Fd-3m LiGa(111) on I-42m Cu2ZnGeS4(001); r2SCAN+rVV10 with HSE06 band edges (remark: this method failed a lab check: a barrier's change between two metals on one substrate); Schottky barrier height for electrons: 0.46 eV; Schottky barrier height for holes: 1.20 eV
interstitial F at the NiSi(101)/Si(111) interface, 1.95×10¹⁴ cm⁻²; DFT (r2SCAN) (remark: another sort of site lies lower; a lone dopant may differ; an idealized interface; this method failed its lab check); Schottky barrier height for electrons: 0.66 eV; p-type Schottky barrier height: 0.12 eV
Ag(001)–LiYF4(112) (scheelite type) interface; r2SCAN+rVV10 with HSE06 band edges; Schottky barrier height for electrons: 3.80 eV
interface between ZrMo2 and Si(111); r2SCAN with HSE06 band edges (remark: this method failed its lab check); Schottky barrier height for electrons: 0.26 eV; Schottky barrier height for holes: 0.86 eV
CaCN2(01-12) covered by Hf3Si2(100); r2SCAN+rVV10 with HSE06 band edges (remark: this method failed a lab check: a barrier's change between two metals on one substrate); Schottky barrier height for electrons: 1.93 eV; Schottky barrier height for holes: 2.92 eV
amorphous Y0.9Hf0.1O1.55/Ge interface; r2SCAN with hybrid band edges, after melting in r2SCAN (remark: this method failed its lab check); conduction band offset (Y0.9Hf0.1O1.55 relative to Ge): 2.352 eV; valence band offset (barrier for holes): 2.776 eV
interface between HfW2 and AlGaN2(0001); r2SCAN with HSE06 band edges (remark: this method failed its lab check); Schottky barrier height for electrons: 0.78 eV; Schottky barrier height for holes: 3.40 eV
Bi_Si at the B-type CoSi2/Si(111) interface, 1.95×10¹⁴ cm⁻²; hybrid DFT (HSE06) (remark: an idealized interface; the same calculation in r2SCAN failed its lab check); Schottky barrier height for electrons: 0.37 eV; p-type Schottky barrier height: 0.79 eV
TiAl(101) on Mg-ended KMgF3(001) (cubic perovskite structure); r2SCAN+rVV10 with HSE06 band edges; Schottky barrier height for electrons: 3.52 eV
monolayer MoSSe (S side down) on Ni(100); r2SCAN+rVV10 with HSE06 band edges (remark: this method failed a lab check: a barrier's change between two contacts, against spectra); Schottky barrier height for electrons: 0.676 eV; Schottky barrier height for holes: 1.271 eV
interface between HfSi2 and diamond(001); r2SCAN with HSE06 band edges (remark: this method failed its lab check); Schottky barrier height for electrons: 3.37 eV; Schottky barrier height for holes: 1.93 eV
Pt2Ga3 on AlN(0001); r2SCAN with HSE06 band edges (remark: this method failed its lab check); Schottky barrier height for electrons: 2.91 eV; Schottky barrier height for holes: 2.70 eV
Cmce Ga(001) on P63mc ZnS(0001)A [4H polytype]; r2SCAN+rVV10 with HSE06 band edges (remark: this method failed a lab check: a barrier's change between two metals on one substrate); Schottky barrier height for electrons: 1.73 eV; Schottky barrier height for holes: 1.72 eV
interface between Pb and Cd2SeTe(001); r2SCAN with HSE06 band edges (remark: this method failed a lab check: a barrier's change between two contacts on one III–V crystal; this method failed a lab check: a barrier's change between two nitrides or other such compounds on Si or Ge); Schottky barrier height for electrons: -0.05 eV; Schottky barrier height for holes: 1.15 eV
MoNi3 on GaAs(001); r2SCAN with HSE06 band edges (remark: this method failed its lab check); Schottky barrier height for electrons: 0.72 eV; Schottky barrier height for holes: 0.51 eV
Fm-3m Au(110) on Fd-3m Y2Ti2O7(110); r2SCAN+rVV10 with HSE06 band edges (remark: this method failed a lab check: a barrier's change between two metals on one substrate); Schottky barrier height for electrons: 1.47 eV; Schottky barrier height for holes: 3.03 eV